DFT results

formula  symmetry  case  theory  remark  result
(010)-oriented V4W5 surface  No. 12  8.6 Å slab  hybrid DFT (HSE06)  -  E_vac − EF 4.9 eV
(100)-oriented Zr3CoSi2 surface  No. 62  10.5 Å slab  HSEsol  -  E_vac − EF 4.0 eV
Pd3AuBi6Sb2  No. 148  -  MS-B86bl  doubtful: it includes the strain energy of another functional's geometry  E_form -0.2 eV atom⁻¹
TiSi4C5  No. 44  neutral C vacancy (next to 2 Si and 2 Ti), supercell size: 50 atoms  hybrid DFT (HSE06)  -  calculated largest energy gap near the Fermi level 1.219 eV; calculated E_LUMO − E_HOMO 1.219 eV